Calculated properties

According to rev-vdW-DF2, PO adsorbed on Rh(211) has a shortest O-Rh distance (adsorbate O, surface Rh) of 2.35 angstrom, a shortest P-Rh distance (adsorbate P, surface Rh) of 2.33 angstrom and a d(O–P) in the adsorbate of 1.54 angstrom.